Simulation summary

* lithium aluminide (Fd$\bar{3}$m), aluminum vacancy: DFT-r2SCAN (remark: a host atom left its site as it relaxed) defect relaxation volume (256-site supercell) -4.9 Å³, separation between the vacancy center and the closest lithium atom 1.97 Å
* baddeleyite-type hafnium oxide, carbon-magnesium pair (C$_\text{O}$–Mg$_\text{Hf}$), in its lowest form at each charge: DFT-HSE06 (remark: not checked against measurements) relaxation volume at charge +1, Fermi level at the top of the valence band -1.1 Å³, Ω$_{rel}$ for q = +1 with E$_F$ at the conduction-band minimum -1.0 Å³
* magnesium oxide, lithium-vacancy pair (Li$_\text{Mg}$–V$_\text{Mg}$), in its lowest form at each charge: DFT-r2SCAN (remark: not checked against measurements) relaxation volume at charge -1, Fermi level at the top of the valence band 1.1 Å³, Ω$_{rel}$ for q = -1 with E$_F$ at the conduction-band minimum -8.7 Å³
* gallium nitride, iron interstitial, in its lowest form at each charge: DFT-HSE06 (remark: not checked against measurements) relaxation volume at charge +1, Fermi level at the top of the valence band 11.5 Å³, Ω$_{rel}$ for q = +1 with E$_F$ at the conduction-band minimum 17.6 Å³, ∂E^f/∂ε$_{biax}$, (001) plane, tensile ε > 0, q = +1, E$_F$ = VBM -274 meV/%, first derivative of the defect formation energy with respect to tensile strain, [100] uniaxial stress, q = +1, Fermi level pinned at the top of the valence band -93 meV/%
* rhodium aluminide (Pm$\bar{3}$m), V_Al–N complex, N next to 4 Al and 1 Rh, one Rh atom moved from its own site to a site of Al: DFT-r2SCAN (remark: rough, from a coarse k-mesh) relaxation volume ΔV$_{rel}$ 0.8 Å³
* cubic boron nitride, substitutional manganese on the boron site, in its lowest form at each charge: DFT-r2SCAN (remark: the spin is unsure; not checked against measurements) relaxation volume at charge +1, Fermi level at the top of the valence band 8.5 Å³, Ω$_{rel}$ for q = +1 with E$_F$ at the conduction-band minimum 9.0 Å³, minimum dE_f/dε over defect orientations for biaxial tensile strain in the (001) plane, q = +1, E$_F$ at the VBM -342 meV/%, maximum dE_f/dε over defect orientations for biaxial tensile strain in the (001) plane, q = +1, E$_F$ at the VBM -294 meV/%, rate of change of the formation energy with uniaxial-stress tensile strain along [110], q = +1, Fermi energy at the valence band edge, lowest value over orientations -172 meV/%, maximum strain derivative of the defect formation energy over orientations, uniaxial tension along [110], charge state +1, Fermi level at the VBM -148 meV/%
* L12 Al3Sc (Pm-3m), Be on Al's site: DFT-PBEsol (remark: not checked against measurements) relaxation volume ΔV$_{rel}$ -5.7 Å³, lower bound over defect orientations of the formation energy change per unit tensile biaxial strain in the (001) plane 51 meV/%, upper bound over defect orientations of the formation energy change per unit tensile biaxial strain in the (001) plane 52 meV/%, ∂E$_{form}$/∂ε for [100] uniaxial loading with free lateral relaxation, tensile strain positive 21 meV/%
* indium phosphide, interstitial phosphorus, in its lowest form at each charge: DD-r²SCAN relaxation volume at charge +1, Fermi level at the top of the valence band 22.6 Å³, Ω$_{rel}$ for q = +1 with E$_F$ at the conduction-band minimum 36.7 Å³, minimum dE_f/dε over defect orientations for biaxial tensile strain in the (001) plane, q = +1, E$_F$ at the VBM -164 meV/%, maximum dE_f/dε over defect orientations for biaxial tensile strain in the (001) plane, q = +1, E$_F$ at the VBM 54 meV/%, rate of change of the formation energy with uniaxial-stress tensile strain along [110], q = +1, Fermi energy at the valence band edge, lowest value over orientations -85 meV/%, maximum strain derivative of the defect formation energy over orientations, uniaxial tension along [110], charge state +1, Fermi level at the VBM 55 meV/%
* 3C-silicon carbide, hydrogen-hydrogen pair (H$_\text{i}$–H$_\text{i}$), in its lowest form at each charge: DFT-r2SCAN (remark: the pair may not be bound; not checked against measurements) relaxation volume at charge +2, Fermi level at the top of the valence band 5.1 Å³, Ω$_{rel}$ for q = +2 with E$_F$ at the conduction-band minimum 4.2 Å³, ∂E^f/∂ε$_{biax}$, (001) plane, tensile ε > 0, q = +2, E$_F$ = VBM -98 meV/%, rate of change of the formation energy with uniaxial-stress tensile strain along [110], q = +2, Fermi energy at the valence band edge, lowest value over orientations -92 meV/%, maximum strain derivative of the defect formation energy over orientations, uniaxial tension along [110], charge state +2, Fermi level at the VBM -12 meV/%
* Al8Mo3 (C2/m), Al on Mo's site, the 2a Mo site, cell with β = 101°: DFT-r2SCAN defect relaxation volume (220-site supercell) 6.1 Å³, shortest defect–Al distance 2.68 Å
* beta-silicon nitride (P6$_3$/m), substitutional osmium on the silicon site, in its lowest form at each charge: DFT-HSE06 (remark: not checked against measurements) relaxation volume at charge -1, Fermi level at the top of the valence band 7.6 Å³, Ω$_{rel}$ for q = -1 with E$_F$ at the conduction-band minimum 5.3 Å³
* germanium (Fd$\bar{3}$m), B substituting for Ge at an extrinsic stacking fault (ESF) on (111), charge 0, with its carrier, as in a heavily doped crystal: r²SCAN (VASP) defect relaxation volume away from the fault, in the bulk-like region -22.4 Å³